When a Cl atom (bonded to B; accepting an H bond from O; one of 3 alike) of intact adsorbed BCl3 on (OH + H)/AlN(101̄0) (one Al-OH bond per top Al, one N-H bond per top N) (θ = 1.08 nm⁻²) is calculated with r2SCAN ΔSCF on r2SCAN+rVV10 geometries (remark: its lab check passed, but had no case like this; the surface is metastable, as it has a lower form; a bond of the surface opens), the Cl 2p3/2 binding energy (referenced to the vacuum level of the adsorbate-free surface, calibrated to one measured line) is 203.37 eV.

When a surface Cl atom (bonded to Ge, and to Al of the adsorbate; 0.1 Å above the adsorbate-free surface's top heavy atom) beside reacted AlMe2Cl (split into CH3AlCl2 (with Cl from the slab, on Cl) and CH3 (on Si)) on (100)-oriented Si₀.₅Ge₀.₅ in the 2×1 dimer reconstruction with one chemisorbed Cl at every dimer atom (θ = 0.82 nm⁻²) is calculated with r2SCAN ΔSCF on r2SCAN+rVV10 geometries (remark: its lab check passed, but had no case like this; one random arrangement of the alloy; other products may be lower), the Cl 2p3/2 binding energy (referenced to the vacuum level of the adsorbate-free surface, calibrated to one measured line) is 205.07 eV.

We ran r2SCAN ΔSCF on r2SCAN+rVV10 geometries on a Cl atom (bonded to Hf, and to Ru of the surface; one of 2 alike) of intact adsorbed HfCp2Cl2 on pristine ruthenium (0001) substrate (θ = 0.99 nm⁻²) (remark: its lab check passed, but had no case like this; partly dissociated, with a bond stretched by over 18%) and found that its Cl 2p3/2 core-level binding energy relative to EF (calibrated against one experimental peak) is 198.76 eV.

We ran HSE06 ΔSCF on r2SCAN+rVV10 geometries on a Cl atom (bonded to Ti; one of 2 alike) of intact adsorbed TiCl4 on bare monoclinic-phase HfO₂ (001) substrate (θ = 0.95 nm⁻²) (remark: its lab check passed, but had no case like this; the surface is metastable, as it has a lower form; at best metastable, as a reacted form is lower) and found that its Cl 2p3/2 binding energy (referenced to the vacuum level of the adsorbate-free surface, calibrated to one measured line) is 204.52 eV.

We ran PBEsol ΔSCF on r2SCAN+rVV10 geometries on a Cl atom (in Cl4Mo; bonded to Mo; Cl-Mo 2.25 Å) of the adsorbed product of the step MoCl5 → MoCl4* + Cl* on pristine gold (111) substrate (θ = 0.86 nm⁻²) (remark: its lab check passed, but had no case like this; the real surface's full reconstruction is left out; the product may have lower forms) and found that its Cl 2p3/2 core-level binding energy relative to EF (calibrated against one experimental peak) is 197.84 eV.

We ran r2SCAN ΔSCF on r2SCAN+rVV10 geometries on a Cl atom (in Cl3Si; bonded to Si; one of 3 alike) of the adsorbed product of the step O-H* + SiCl4 → O-SiCl3* + HCl on germanium (100) surface (2×1) whose dimers each carry one hydrogen atom and one OH group, with all the groups on the same side of the row (θ = 0.78 nm⁻²) (remark: its lab check passed, but had no case like this; the product may have lower forms) and found that its Cl 2p3/2 binding energy (referenced to the vacuum level of the adsorbate-free surface, calibrated to one measured line) is 205.07 eV.

When a Cl atom (bonded to Si of the surface) of reacted HCl (split into Cl (on Si) and H (on Si)) on adsorbate-free Si(111) (2×2) surface with adatoms and rest atoms (θ = 0.65 nm⁻²) is calculated with HSE06 ΔSCF on r2SCAN+rVV10 geometries (remark: the real surface's full reconstruction is left out; other products may be lower), the Cl 2p3/2 binding energy (referenced to the vacuum level of the adsorbate-free surface, calibrated to one measured line) is 203.71 eV.

We ran PBEsol ΔSCF on r2SCAN+rVV10 geometries on a Cl atom (bonded to Al; accepting 2 H bonds from O) of intact adsorbed AlEt2Cl on α-cristobalite SiO₂(101) surface with 4.9 single silanol groups per nm² (θ = 0.61 nm⁻²) (remark: its lab check passed, but had no case like this) and found that its Cl 2p3/2 binding energy (referenced to the vacuum level of the adsorbate-free surface, calibrated to one measured line) is 204.61 eV.

When a Cl atom (bonded to Mo; Cl-Mo 2.28 Å) of intact adsorbed MoO2Cl2 on clean InP(110) (θ = 0.68 nm⁻²) is calculated with PBEsol ΔSCF on r2SCAN+rVV10 geometries (remark: its lab check passed, but had no case like this; less sure, as electrons probably drifted into a level that the hole pulls down), the Cl 2p3/2 binding energy (referenced to the vacuum level of the adsorbate-free surface, calibrated to one measured line) is 203.60 eV.

We ran PBEsol ΔSCF on r2SCAN+rVV10 geometries on a Cl atom (in Cl3Si; bonded to Si; Cl-Si 2.05 Å; one of 2 alike) of the adsorbed product of the step Si2Cl6 → SiCl3* + SiCl3* (SiCl3 = trichlorosilyl) on bare rutile TiO2(110) (coverage 0.87 per nm²) (remark: its lab check passed, but had no case like this; the product may have lower forms) and found that its Cl 2p3/2 binding energy (referenced to the vacuum level of the adsorbate-free surface, calibrated to one measured line) is 204.37 eV.

We ran PBEsol ΔSCF on r2SCAN+rVV10 geometries on a Cl atom (in Cl4W; bonded to W, and to Ni of the surface; Cl-W 2.31 Å, Cl-surface Ni 2.29 Å) of reacted WCl5 (split into Cl4W (on Ni and Si) and Cl (on Si)) on bare (010) surface of NiSi (space group Pnma, b < a and b < c) (θ = 0.89 nm⁻²) (remark: its lab check passed, but had no case like this; the thin slab distorts; the surface is metastable, as it has a lower form; other products may be lower) and found that its Cl 2p3/2 core-level binding energy relative to EF (calibrated against one experimental peak) is 199.17 eV.